Computed values

crystal	space group	case	functional	result
C15 ScAl2	-	(111) surface plane	DFT (r2SCAN)	surface energy 1.4 J/m2
LiPt2	P-3m1	-	r²SCAN+rVV10	shear modulus 70 GPa; Young's modulus 184 GPa
spinel ZnGa2O4	Fd-3m, #227	(100) surface plane, slab: large	learned potential, on a structure that it relaxed and DFT didn't	adsorption energy of H2O by a learned potential, on a structure that it relaxed and DFT didn't -1.55 eV; adsorption energy of NH3 by a learned potential, on a structure that it relaxed and DFT didn't -1.67 eV; adsorption energy of H2O less that of NH3 by a learned potential, on a structure that it relaxed and DFT didn't 0.12 eV
NaY11C6	R-3m, #166	-	DFT (r2SCAN)	theoretical band gap 0.0 eV
CoRu3Si4	Im-3m, #229	(321) surface plane	DFT (r2SCAN)	surface energy 1.6 J/m2
MnNi3Al4	R-3m, #166	(11-20) surface plane	DFT (r2SCAN)	surface energy 1.6 J/m2
In3GaN4	Cm, #8	-	hybrid DFT (HSE06)	theoretical least direct gap 1.04 eV
Na4Ag2FeCl8	I4/mmm, #139	-	r²SCAN+rVV10	net magnetic moment 0.0 μB/atom